Q: What does HSE06 give for the complex formed by a carbon antisite on the silicon site and a sulfur-on-carbon substitution (C$_{\mathrm{Si}}$–S$_{\mathrm{C}}$) in 4H-carborundum (P6$_{3}$mc) (4H polytype, charge +1, spin 1/2, on the hexagonal site of C and the quasi-cubic site of Si, about Cs symmetry, nucleus: Si with 4 C at 1.87 to 1.95 Å, 3.06 Å from the atom with the most spin, mean of 2 alike)?
A: The Voronoi atomic spin population ρ is 0.016 electrons, the s-projected spin magnetization within the atom's PAW sphere is 0.002 electrons, the p-orbital spin population in the atom's PAW sphere is 0.004 electrons and the d-projected spin magnetization within the atom's PAW sphere is 0.002 electrons.

Q: What does HSE06 give for the complex formed by a gallium-on-silicon substitution and a zirconium-on-silicon substitution (Ga$_{\mathrm{Si}}$–Zr$_{\mathrm{Si}}$) in α-quartz silicon(IV) oxide (charge 0, spin 1/2, about C1 symmetry, nucleus: Si with 4 O at 1.61 to 1.63 Å, 3.21 Å from the atom with the most spin) (remark: HSE06, which gave the structure, may spread the hole too far)?
A: The Voronoi atomic spin population ρ is 0.000 electrons.

Task: estimate the r2SCAN on HSE06 geometries result for an iridium interstitial defect (Ir$_{\mathrm{i}}$) in beta-trisilicon tetranitride (P6$_{3}$/m) (charge +1, spin 1, about S6 symmetry, nucleus: Si with 4 N at 1.71 to 1.76 Å, 2.81 Å from the atom with the most spin, mean of 6 alike).
Answer: Voronoi atomic spin population ρ -0.003 electrons

Task: estimate the HSE06 result for Se on Si's site next to interstitial O in diamond cubic Si (Fd-3m) (charge +1, spin 1/2, about Cs symmetry, nucleus: Si with 4 Si at 2.35 to 2.36 Å, 5.83 Å from the atom with the most spin, mean of 2 alike) (remark: probably depends on the cell's size).
Answer: Voronoi atomic spin population ρ 0.008 electrons, s-projected spin magnetization within the atom's PAW sphere 0.002 electrons and p-orbital spin population in the atom's PAW sphere 0.002 electrons

Task: estimate the r2SCAN on HSE06 geometries result for Mo on C's site in C (Fd-3m) (charge 0, spin 1, about Td symmetry, nucleus: C with 4 C at 1.53 to 1.55 Å, 4.38 Å from the atom with the most spin, mean of 12 alike).
Answer: Voronoi atomic spin population ρ 0.000 electrons

Q: What does PBEsol on HSE06 geometries give for a palladium-on-silicon substitution (Pd$_{\mathrm{Si}}$) in zinc-blende SiGe (an ordered alloy, charge +1, spin 1/2, about C3v symmetry, nucleus: Pd with 4 Ge at 2.43 to 2.45 Å, part of the defect, 2.43 Å from the atom with the most spin) (remark: sensitive to the k-mesh)?
A: The Voronoi atomic spin population ρ is 0.171 electrons.

Q: What does HSE06 give for Mg on Hf's site next to W on Hf's site in HfZrO4 (Pc) (polar orthorhombic phase, Hf and Zr in alternate (001) planes, charge -2, spin 1, about C1 symmetry, nucleus: Zr with 7 O at 2.07 to 2.31 Å, 3.4 Å from the atom with the most spin)?
A: The Voronoi atomic spin population ρ is 0.006 electrons, the s-projected spin magnetization within the atom's PAW sphere is 0.002 electrons and the d-projected spin magnetization within the atom's PAW sphere is 0.004 electrons.

Task: estimate the DD-PBE0 on HSE06 geometries result for the complex formed by a nitrogen-on-oxygen substitution and a silicon antisite on the hafnium site (N$_{\mathrm{O}}$–Si$_{\mathrm{Hf}}$) in hafnon (hafnium(IV) silicate) (charge -2, spin 1/2, about C1 symmetry, nucleus: Hf with 7 O at 2.12 to 2.29 Å and 1 N at 2.15 Å, 3.05 Å from the atom with the most spin).
Answer: Voronoi atomic spin population ρ 0.003 electrons

Task: estimate the HSE06 result for the complex formed by an aluminum-on-lanthanum substitution and an oxygen vacancy defect (Al$_{\mathrm{La}}$–Vac$_{\mathrm{O}}$) in hexagonal lanthanum(III) oxide (charge -2, spin 1, on the O site with 4 La at a mean 2.39 Å, about C1 symmetry, nucleus: La with 6 O at 2.38 to 2.85 Å, 3.92 Å from the atom with the most spin) (remark: the ground state is unsure; probably depends on the cell's size).
Answer: Voronoi atomic spin population ρ 0.173 electrons, s-projected spin magnetization within the atom's PAW sphere 0.002 electrons, p-orbital spin population in the atom's PAW sphere 0.008 electrons, d-projected spin magnetization within the atom's PAW sphere 0.057 electrons and f-orbital spin population in the atom's PAW sphere 0.011 electrons

Q: What does PBEsol on HSE06 geometries give for a cobalt-on-aluminum substitution (Co$_{\mathrm{Al}}$) in α-aluminium oxide (charge -1, spin 3/2, about C3 symmetry, nucleus: Co with 6 O at 1.97 to 2.14 Å, part of the defect and with the most spin)?
A: The Voronoi atomic spin population ρ is 2.557 electrons.

Task: estimate the DD-PBE0 on HSE06 geometries result for the complex formed by a silver-on-zinc substitution and a silicon-on-zinc substitution (Ag$_{\mathrm{Zn}}$–Si$_{\mathrm{Zn}}$) in zincite (zinc monoxide) (charge +2, spin 1/2, about C1 symmetry, nucleus: Zn with 4 O at 1.96 to 1.98 Å, 3.1 Å from the atom with the most spin).
Answer: Voronoi atomic spin population ρ 0.009 electrons

Task: estimate the HSE06 result for Cd on In's site next to Cd on In's site in zinc-blende InP (F-43m) (charge -1, spin 1/2, about C2v symmetry, nucleus: P with 2 In at 2.52 Å and 2 Cd at 2.60 Å, with the most spin) (remark: probably depends on the cell's size).
Answer: Voronoi atomic spin population ρ 0.325 electrons, s-projected spin magnetization within the atom's PAW sphere 0.005 electrons and p-orbital spin population in the atom's PAW sphere 0.180 electrons

Task: estimate the PBEsol on HSE06 geometries result for a rhodium-on-titanium substitution (Rh$_{\mathrm{Ti}}$) in rutile titanium(IV) oxide (charge 0, spin 1/2, about C2h symmetry, nucleus: Rh with 6 O at 1.95 to 2.00 Å, part of the defect and with the most spin).
Answer: Voronoi atomic spin population ρ 0.517 electrons

Task: estimate the DD-PBE0 on HSE06 geometries result for the complex formed by a magnesium-on-gallium substitution and a magnesium-on-gallium substitution (Mg$_{\mathrm{Ga}}$–Mg$_{\mathrm{Ga}}$) in zinc-blende gallium monophosphide (F$\bar{4}$3m) (charge -1, spin 1/2, about C2v symmetry, nucleus: P with 4 Ga at 2.35 to 2.37 Å, 3.76 Å from the atom with the most spin, mean of 4 alike) (remark: probably depends on the cell's size).
Answer: Voronoi atomic spin population ρ 0.023 electrons

Task: estimate the PBEsol on HSE06 geometries result for the complex formed by a carbon-on-oxygen substitution and a nitrogen-on-oxygen substitution (C$_{\mathrm{O}}$–N$_{\mathrm{O}}$) in o-hafnium dioxide (Pca2$_{1}$) (charge 0, spin 1/2, on the O site with 4 Hf at a mean 2.18 Å and the O site with 4 Hf at a mean 2.18 Å, about C1 symmetry, nucleus: Hf with 6 O at 2.02 to 2.25 Å and 1 N at 2.53 Å, 3.6 Å from the atom with the most spin) (remark: the electron may be partly the host's own).
Answer: Voronoi atomic spin population ρ 0.025 electrons

Q: What does r2SCAN on HSE06 geometries give for the complex formed by a carbon-on-oxygen substitution and a carbon-on-oxygen substitution (C$_{\mathrm{O}}$–C$_{\mathrm{O}}$) in monoclinic zirconium oxide (charge +1, spin 1/2, on the O site with 3 Zr at a mean 2.09 Å and the O site with 3 Zr at a mean 2.09 Å, about C1 symmetry, nucleus: Zr with 6 O at 2.06 to 2.22 Å and 1 C at 2.38 Å, 2.38 Å from the atom with the most spin)?
A: The Voronoi atomic spin population ρ is 0.057 electrons.

Task: estimate the r2SCAN on HSE06 geometries result for N on O's site next to N on O's site in InGaZnO4 (P2/m) (Ga and Zn ordered in rows, charge -1, spin 1/2, on the O site with 2 Ga and 2 Zn at a mean 2.03 Å and the O site with 2 Ga and 2 Zn at a mean 2.03 Å, about C1 symmetry, nucleus: O with 2 Ga at 1.87 to 2.19 Å and 2 Zn at 1.97 Å, 2.77 Å from the atom with the most spin).
Answer: Voronoi atomic spin population ρ 0.032 electrons

Task: estimate the HSE06 result for the complex formed by a calcium-on-yttrium substitution and an oxygen vacancy defect (Ca$_{\mathrm{Y}}$–Vac$_{\mathrm{O}}$) in C-type yttrium(III) oxide (charge 0, spin 1/2, on the Y site with 6 O at a mean 2.28 Å, about C1 symmetry, nucleus: Y with 5 O at 2.20 to 2.31 Å, 4.24 Å from the atom with the most spin).
Answer: Voronoi atomic spin population ρ 0.226 electrons, s-projected spin magnetization within the atom's PAW sphere 0.014 electrons, p-orbital spin population in the atom's PAW sphere 0.034 electrons, d-projected spin magnetization within the atom's PAW sphere 0.060 electrons and f-orbital spin population in the atom's PAW sphere 0.002 electrons

Task: estimate the HSE06 result for the complex formed by an aluminum-on-tin substitution and an indium-on-tin substitution (Al$_{\mathrm{Sn}}$–In$_{\mathrm{Sn}}$) in rutile tin(IV) oxide (charge -1, spin 1/2, about Cs symmetry, nucleus: Sn with 6 O at 2.01 to 2.18 Å, 2.18 Å from the atom with the most spin).
Answer: Voronoi atomic spin population ρ -0.006 electrons, s-projected spin magnetization within the atom's PAW sphere -0.003 electrons, p-orbital spin population in the atom's PAW sphere -0.007 electrons, d-projected spin magnetization within the atom's PAW sphere -0.002 electrons and f-orbital spin population in the atom's PAW sphere 0.001 electrons

Task: estimate the PBEsol on HSE06 geometries result for the complex formed by a calcium-on-gallium substitution and a scandium-on-gallium substitution (Ca$_{\mathrm{Ga}}$–Sc$_{\mathrm{Ga}}$) in wurtzite gallium mononitride (P6$_{3}$mc) (charge 0, spin 1/2, about C1 symmetry, nucleus: Sc with 4 N at 2.01 to 2.08 Å, part of the defect, 4.9 Å from the atom with the most spin).
Answer: Voronoi atomic spin population ρ 0.001 electrons